Computed values

Compound; System; Functional; Remark; Result
tetragonal BiOF(001) grown on tetragonal Ba2ZrO4(001); -; r²SCAN+rVV10; -; "work of separation per unit area 0.63 J m⁻²; shortest nearest-neighbour distance across the interface 2.12 angstrom; interfacial dipole 1.83 eV"
Al0.6875Ga0.3125As–In0.0625Ga0.9375As heterointerface on GaAs(001); -; HSE06 + SOC; -; "Ec(In0.0625Ga0.9375As) - Ec(Al0.6875Ga0.3125As) -0.343 eV; Ev(Al0.6875Ga0.3125As) - Ev(In0.0625Ga0.9375As) -0.420 eV; theoretical bandgap of Al0.6875Ga0.3125As 1.954 eV; theoretical bandgap of In0.0625Ga0.9375As 1.191 eV"
IrO2(110)/monolayer HfS2; -; r²SCAN+rVV10 with HSE06 band edges; this method failed a lab check: a barrier's change between two contacts, against spectra; "Schottky barrier Φn 0.965 eV; Schottky barrier Φp 1.088 eV"
Nb(110) on La2O3(0001) (A-type sesquioxide structure); -; r²SCAN+rVV10; this method failed a lab check: a work of adhesion's change between two substrates; "interface separation energy 1.61 J m⁻²; W_adh (upper limit 2 × metal surface energy) 1.61 J m⁻²; contact angle 110 °"
a-SiO2/largely crystalline HfO2 with a layer of (Rb,Ta)Ox, Rb:Ta = 75:25; -; r2SCAN; a learned potential made the glass; "ΔVth -1.514 V; Δt (thickness added to the stack) 3.031 angstrom; E_form per cation w.r.t. crystalline oxide -1.534 eV"
cubic TmMg(100) grown on tetragonal SrHCl(001); -; r²SCAN+rVV10; -; "shortest nearest-neighbour distance across the interface 2.76 angstrom; interfacial dipole 0.59 eV"
cubic NbIr3(111) grown on tetragonal MgF2(101); -; r²SCAN+rVV10; this method failed a lab check: work of separation; work of separation per unit area 1.09 J m⁻²
TiN(001) film on Si(001) substrate, W on the Ti site at the interface; 0.67×10¹⁴ per cm²; r2SCAN; "the contact is strongly strained; an idealized interface; this method failed its lab check"; ΔE_seg (TiN bulk → interface) -0.94 eV
Ag(110)/monolayer PtS2; -; r²SCAN+rVV10; -; "unrelaxed interfacial cleavage energy 0.903 J m⁻²; monolayer–substrate separation 2.316 angstrom; work function Φ of the contact 4.139 eV; sheet-induced vacuum level shift 0.869 eV"
film of CaPb3 on ZnO(10-10); -; r²SCAN with HSE06 band edges; this method failed its lab check; "Schottky barrier Φn -0.04 eV; Schottky barrier Φp 2.54 eV"
Y3Si5 on Si(111), with segregated Cl; -; r²SCAN with HSE06 band edges; this method failed its lab check; "Schottky barrier Φn 0.45 eV; Schottky barrier Φp 0.67 eV"
Ge0.96875Sn0.03125/ZnSe on Ge(110); -; HSE06 + SOC; -; "Ev(Ge0.96875Sn0.03125) - Ev(ZnSe) 1.630 eV; theoretical bandgap of Ge0.96875Sn0.03125 0.579 eV; theoretical bandgap of ZnSe 2.319 eV"
C substituting for As at the Al(001)/GaAs(001) interface, As-terminated; 1.56×10¹⁴ per cm²; HSE06; "an idealized interface; the same calculation in r2SCAN failed its lab check on Si and Ge"; "ΔE_seg (GaAs bulk → interface) -0.89 eV; ΔφBn, doped minus clean interface 0.21 eV"
Pt(100)/monolayer MoS2; -; r²SCAN+rVV10 with HSE06 band edges; this method failed a lab check: a barrier's change between two contacts, against spectra; "Schottky barrier Φn 0.924 eV; Schottky barrier Φp 1.154 eV"
orthorhombic Sb2S3(100) on top of cubic InP(100); -; r²SCAN+rVV10 with HSE06 band edges; -; "Ev(Sb2S3) - Ev(InP) -0.44 eV; Ec(Sb2S3) - Ec(InP) -0.04 eV"
Pt3Hf gate electrode on a-HfO2; -; r²SCAN with HSE06 band edges; "a learned potential made the glass; doubtful"; Schottky barrier Φp 3.359 eV
a-Al0.6P0.4O1.16N0.5/GaN heterojunction; -; r²SCAN with hybrid band edges; "a learned potential made the glass; this method failed a lab check: barrier for electrons"; conduction-band offset ΔEc (barrier for electrons) 3.317 eV
1T-TaSe2/monolayer phosphorene; -; r²SCAN+rVV10; -; "unrelaxed interfacial cleavage energy 0.302 J m⁻²; monolayer–substrate separation 3.414 angstrom; work function Φ of the contact 4.839 eV"
tetragonal CuAl2(211) grown on rhombohedral B6As(10-11); -; r²SCAN+rVV10; -; "shortest nearest-neighbour distance across the interface 2.10 angstrom; interfacial dipole -0.87 eV"
hexagonal Ru(0001) grown on cubic BeSe(111)A; -; r²SCAN+rVV10; -; "shortest nearest-neighbour distance across the interface 2.28 angstrom; interfacial dipole 1.50 eV"
Fm-3m Th(111) on C2/m Y2Si2O7(010); -; r²SCAN+rVV10; -; "shortest nearest-neighbour distance across the interface 2.35 angstrom; interfacial dipole 2.24 eV"
tetragonal ZnAl2Te4(100) grown on tetragonal Ba2CaWO6(110); -; r²SCAN+rVV10; -; "work of separation per unit area 0.34 J m⁻²; shortest nearest-neighbour distance across the interface 2.24 angstrom; interfacial dipole 1.96 eV"
cubic Ir(110) on top of monoclinic Bi2O3(10-1); -; r²SCAN+rVV10 with HSE06 band edges; this method failed a lab check: a barrier's change between two metals on one substrate; Schottky barrier Φp 1.67 eV
GaAs–In0.25Al0.75P heterointerface on AlAs0.8125P0.1875(110); -; HSE06 + SOC; -; "Ec(In0.25Al0.75P) - Ec(GaAs) -0.055 eV; Ev(GaAs) - Ev(In0.25Al0.75P) 0.894 eV; theoretical bandgap of GaAs 1.340 eV; theoretical bandgap of In0.25Al0.75P 2.179 eV"